Simulation summary

crystal & method & conduction-band edge of AlAs$_{0.6875}$P$_{0.3125}$ above that of Al$_{0.4375}$Ga$_{0.5625}$As$_{0.4375}$P$_{0.5625}$ [eV] & valence-band edge of Al$_{0.4375}$Ga$_{0.5625}$As$_{0.4375}$P$_{0.5625}$ above that of AlAs$_{0.6875}$P$_{0.3125}$ [eV] & calculated band gap E$_g$ of Al$_{0.4375}$Ga$_{0.5625}$As$_{0.4375}$P$_{0.5625}$ [eV] & calculated band gap E$_g$ of AlAs$_{0.6875}$P$_{0.3125}$ [eV] \\
\hline
Al$_{0.4375}$Ga$_{0.5625}$As$_{0.4375}$P$_{0.5625}$/AlAs$_{1-x}$P$_x$ (x = 0.3125) heterojunction grown on In$_{0.1875}$Al$_{0.8125}$P(001) & HSE06 with spin–orbit coupling & -0.290 & 0.166 & 2.037 & 1.913 \\